binary-encounter-Bethe (BEB) theory on G0W0 levels//ωB97X-D3(BJ) run on gaseous SiH3(iBu), name: isobutylsilane (remark: not checked against measurements) finished: total electron-impact ionization cross section at 12 eV = 0.157 Å², total electron-impact ionization cross section at 15 eV = 1.93 Å², total electron-impact ionization cross section at 20 eV = 5.85 Å², total electron-impact ionization cross section at 30 eV = 11.4 Å², total electron-impact ionization cross section at 50 eV = 15.6 Å², total electron-impact ionization cross section at 70 eV = 16.3 Å²
ωB97M-V/C-PCM//B3LYP-D4 run on hydrolysis of the Si–N bond in the silicon nitride cluster model SiF3-NHSiH3 by water in aqueous solution, cluster-continuum, 1 added explicit waters, pure H2O, addition–elimination via an adduct (remark: this method missed its lab check; ωB97M-V's Si-N barriers are far below those from measured etch rates) finished: Gibbs energy barrier at 25 °C (largest rise from the reactants or any minimum reached first) = 67.4 kJ/mol, log10 of the Eyring rate per bond in s⁻¹ (25 °C, in pure water) = 1.0
HSE06 run on hexagonal GaN, complex of gallium-site lithium and nitrogen-site phosphorus, charge +1, spin 1/2, about C1 symmetry, nucleus: Ga with 4 N at 1.93 to 1.99 Å, 3.01 Å from the atom with the most spin (remark: this charge is never the stable one; rough, as it's sensitive to the k-mesh; the isotropic part lacks core polarization) finished: isotropic ⁶⁹Ga hyperfine coupling a = 23.2 MHz, axial ⁶⁹Ga hyperfine coupling b (A∥ = a + 2b) = 2.09 MHz
optB88-vdW//rev-vdW-DF2 run on reaction Ru(chd)(CO)3* → Ru(CO)3* + chd* on Ru(10-15) precovered with 11.8 H per nm², 1.69 nm² cell, chd: 1,3-cyclohexadiene (remark: the same calculation in rev-vdW-DF2 missed its lab check on clean surfaces' barriers; DFT didn't follow the whole path) finished: energy of the transition state relative to the gas-phase reactant = -0.88 eV
rev-vdW-DF2 run on the reaction OH* → H* + O* on Si-terminated IrSi(011) (axes b < a < c) precovered with 15.3 Si per nm², 1.57 nm² cell (remark: this method missed its lab check on clean surfaces' barriers; the surface itself rearranges; the barrier may be too high, as the path starts above the reactants' lowest state; the layer is metastable) finished: reverse activation barrier from the separately adsorbed products = 1.67 eV
r2SCAN run on amorphous In-Ga oxide (In:Ga = 1:5), Ga atom (bonded to 4 O at 1.83 to 1.91 Å) (the lower in coupling of 2 such), defect-free, quenched sample 5 (remark: such values missed their lab check; a learned potential made the glass) finished: quadrupole coupling C_Q of ⁷¹Ga = -16.3 MHz, field-gradient asymmetry η = 0.46
r2SCAN run on Si dangling bond (backed by three O) with added NH2 near the interface of SiO2 on Si0.75Ge0.25(110) strained to Si, z = 4.3 Å into amorphous SiO2, with z = 0 at interface 2 (remark: one site in one model; the site was built around H, so may be tight; a lower structure may be missing; not checked against measurements) finished: passivation reaction energy (negative if exothermic) exchanging atoms with N2 molecules and H2 molecules (Fermi level at mid-gap of Si0.75Ge0.25) = -3.45 eV, passivation reaction energy (negative if exothermic) from NH3, releasing 1/2 H2 (Fermi level at mid-gap of Si0.75Ge0.25) = -2.46 eV
r²SCAN+rVV10 run on AlN(10-10) surface with each top-layer Al capped by one OH and each top-layer N by one H, band of the antisymmetric Al-N stretch of NH bonded to three Al (2 modes per cell) at the reacting site before the step O-H* + MoO2Cl2 → O-MoO2Cl* + HCl, 0.9 nm² surface cell (remark: less sure, as it couples to atoms that were held) finished: harmonic wavenumber of the band's lowest mode = 647 cm-1, harmonic wavenumber of the band's highest mode = 664 cm-1
harmonic transition-state theory on RPBE//rev-vdW-DF2 run on reaction CN* → C* + N* on Ru/Si-terminated CsCl-type RuSi(110) precovered with 14.4 Si per nm², supercell area of 0.97 nm² (remark: the surface itself rearranges; only an estimate, as no saddle converged) finished: log10 of the backward rate constant in s⁻¹ (300 °C, per site at unit coverages) = -10.4
r²SCAN+rVV10 run on β-Si3N4(0001) with surface densities of 6.0 nm⁻² for NH2 and 6.0 nm⁻² for NH, band of the skeletal bend at C bonded to three C and Ru (2 modes per cell) at the reacting site after the step Ru(dmbd)(CO)3 → Ru(dmbd)(CO)2* + CO (dmbd = 2,3-dimethylbutadiene), 1.5 nm² surface cell (remark: such values missed their lab check in r2SCAN+rVV10; the product may have lower forms) finished: harmonic wavenumber of the band's lowest mode = 423 cm-1, harmonic wavenumber of the band's highest mode = 453 cm-1
PBEsol ΔSCF on r²SCAN+rVV10 geometries run on bare Mo(110), C atom (bonded to H, 2 C and Hf; one of 7 alike) of intact adsorbed Hf(MeCp)2Me(OMe), coverage 0.65 per nm² (remark: not checked against measurements; partly dissociated, with a bond stretched by over 18%; at best metastable, as a reacted form is lower) finished: core-level C 1s binding-energy shift (relative to C bonded to H, 2 C and Hf in gaseous Hf(MeCp)2Me(OMe), a weighted mean over 8 such atoms, after adding the adsorbate-free surface's work function) = -0.36 eV
r²SCAN+rVV10 run on F-covered bixbyite In2O3(111) with 3.4 F atoms per nm², ligand transfer F* + Hacac → acac* + HF, which hands acac to a top In atom (originally bonded to 3 O and 3 F), 1.78 nm² supercell (remark: the ligand ends on another atom) finished: zero-point correction to the reaction energy (from the separated reactants to the separated products) = -0.09 eV
RPBE//r²SCAN+rVV10 run on a-SiO2 with 4.1 F atoms/nm², etch step (*O)3SiF + HCl(g) → (*O)2SiClF + *OH (HCl breaking the Si-O back bond), reacting Si: initial d(Si-F) = 1.56 Å, d(Si-O) = 1.61, 1.62, 1.64 Å, 1.64 Å bond broken, 1.45 nm² supercell (remark: not checked against measurements; one patch of a glass that a learned potential made; one site of one small amorphous model; the surface is metastable, as it has a lower form) finished: adsorption energy before reaction (negative if bound) = 0.10 eV, reaction energy (from the separated reactants to the product) = -0.70 eV, reaction energy (from the separated reactants to the product, at the best site found) = -0.70 eV
r2SCAN run on amorphous In-Ga-Zn oxide (In:Ga:Zn = 2:3:1), O atom (bonded to 1 In and 2 Ga; 2.32 Å from the defect) at an O vacancy holding one H (charge -1; as H on metal; the missing O was bonded to 1 In, 2 Ga and 1 Zn; nearest metals Zn at 1.6 Å, Ga at 2.0 Å, Ga at 2.1 Å, In at 2.5 Å and Ga at 2.9 Å) (remark: not checked against measurements; a learned potential made the glass; it may ionize in a larger cell; metals trap two of the electrons, and in HSE06 such forms are almost never as stable as charge +1; without the cell's charged background, about 0.2 eV higher per unit of positive charge; with the core hole its sign may differ) finished: initial-state O 1s binding-energy shift (relative to its element's mean in the defect-free film) = 0.08 eV, initial-state O 1s binding-energy shift (relative to the same atom without the defect) = 0.54 eV
HSE06-D3(BJ)//r²SCAN+rVV10 run on Ge(100)-(2×1), with one SH and one H on each dimer, and every SH on the same side of the row, etch step (*Ge)2(*GeH)Ge(SH) + HF(g) → (*Ge)(*GeH)GeF(SH) + *GeH (HF breaking the Ge-Ge back bond), at a site where one Ge atom starts bonded to S at 2.26, Ge at 2.45, Ge at 2.46, Ge at 2.50 Å, 1.28 nm² cell (remark: not checked against measurements) finished: adsorption energy before reaction (negative if bound) = -0.43 eV, reaction energy (from the separated reactants to the product) = 0.60 eV, reaction energy (from the separated reactants to the product, at the best site found) = 0.38 eV
r²SCAN on r²SCAN+rVV10 geometries run on bare monoclinic ZrO2(-111), C atom (in C3H9OSi; bonded to 3 H and Si; one of 3 alike) of reacted SiMe3(OH) (split into C3H9OSi (on Zr) and H (on O)), coverage 0.75 per nm² (remark: other products may be lower) finished: Bader charge of C (ground state) = -0.65 e, Bader charge of C (with the core hole, counting its charge) = -1.38 e, adsorbate's gain of Bader electrons with the core hole (which overstates the charge transfer) = 0.11, range of the initial-state C 1s shifts over the like atoms (highest less lowest) = 0.32 eV
LAK on r²SCAN geometries run on amorphous InGaZnO_x (In/Ga/Zn molar ratio 3/2/1), Ga atom (bonded to 4 O; 3.34 Å from the defect) at interstitial H (charge -1; as H on metal; nearest metals In at 1.8 Å, In at 1.9 Å, In at 2.7 Å, In at 3.0 Å and Zn at 3.2 Å) (remark: such values missed their lab check; a learned potential made the glass; usually not the lowest form at this charge) finished: quadrupole coupling C_Q of ⁷¹Ga = 18.3 MHz
r²SCAN+rVV10 run on clean Si0.5Ge0.5(001)-2×1, band of the bend of SiH bonded to two Ge and Si (the lower in wavenumber of 2 such; one mode per cell) at the reacting site after the step BH3(g) → BH2* + H* (at the two atoms of one dimer (bare Si and bare Si)), 2.5 nm² cell (remark: the product may have lower forms) finished: harmonic wavenumber = 567 cm-1, harmonic wavenumber with D in place of H = 436 cm-1
HSE06 on r²SCAN geometries run on indium zinc oxide (amorphous, 1 In per 2 Zn), O atom (bonded to 1 In and 3 Zn; 3.21 Å from the defect) at an O vacancy with one H 2.9 Å away (charge -1; as H on metal; the missing O was bonded to 1 In and 3 Zn; the metals nearest to the vacant site are Zn at 1.5 Å, Zn at 1.6 Å, Zn at 1.9 Å, In at 2.7 Å and In at 2.9 Å) (remark: such values missed their lab check; a learned potential made the glass; metals trap two of the electrons, and in HSE06 such forms are almost never as stable as charge +1) finished: quadrupole coupling C_Q of ¹⁷O = 2.63 MHz
r2SCAN run on indium gallium oxide (amorphous, 1 In per 1 Ga), O atom (bonded to 1 In and 2 Ga at 1.87 to 2.25 Å), pristine, quenched model 6 (remark: such values missed their lab check; a learned potential made the glass; the sign means little, as η is near 1) finished: quadrupole coupling C_Q of ¹⁷O = 3.38 MHz, field-gradient asymmetry η = 0.92
harmonic transition-state theory on RPBE//rev-vdW-DF2 run on Ta(CH3)3Cl2* + Al* → Ta(CH3)3Cl* + AlCl* at the Al-terminated (110) facet of Al3Ta with 17.2 Al per nm² already preadsorbed, supercell area of 1.4 nm² (remark: a lower path, on which other bonds change too, may exist; may be too fast, as any rise to the separated fragments isn't counted) finished: log10 of the forward rate constant in s⁻¹ (200 °C, per site at unit coverages) = 0.9, log10 of the forward rate constant in s⁻¹ (300 °C, per site at unit coverages) = 2.7, log10 of the forward rate constant in s⁻¹ (400 °C, per site at unit coverages) = 4.0
r²SCAN with a full core hole run on amorphous In-Ga-Zn oxide (In:Ga:Zn = 2:1:1), O atom (of a hydroxyl; neighbours Ga at 1.98 Å (which has 5 O), In at 2.32 Å (5 O), In at 2.34 Å (5 O); H at 0.986 Å; 0.99 Å from the defect) at interstitial H (charge +1; as a hydroxyl; nearest metals Ga at 2.4 Å, In at 2.7 Å, In at 2.8 Å, Ga at 2.9 Å and Zn at 3.0 Å) (remark: such values missed their lab check; a learned potential made the glass) finished: shift of the onset of the O K-edge absorption (relative to the same atom without the defect) = 1.69 eV, shift of the centroid of the O K-edge absorption (relative to the same atom without the defect) = 0.78 eV
r2SCAN run on beta-Ga2O3 in C2/m, Be on Ga's site next to a vacancy of O, charge -1, at a 6-fold site of Ga and a 3-fold site of O, C1 but nearly Cs symmetry, local vibrational mode: the highest of 2 finished: share of the mode's kinetic energy (on the defect's Be) = 0.67, share of the mode's kinetic energy (on an O 1.57 Å from the defect's Be, the higher in share of 2 such) = 0.14, share of the mode's kinetic energy (on an O 1.57 Å from the defect's Be, the lower in share of 2 such) = 0.13
HSE06 ΔSCF on r²SCAN+rVV10 geometries run on hydroxylated anatase TiO2(001), with 4.7 terminal OH per nm², Si atom (bonded to 3 H and N, and to O of the surface) of intact adsorbed trisilylamine, coverage 0.78 per nm² (remark: its lab check passed, but had no case like this; the real surface's full reconstruction is left out) finished: core-level Si 2p3/2 binding energy (from the vacuum level of the adsorbate-free surface, calibrated to one measured line) = 106.74 eV